Simulation summary

[DFT (r2SCAN)] RhCo3 [Pm-3m], (311) surface, 5.4 Å film: total magnetic moment per atom = 1.77 Bohr magnetons per atom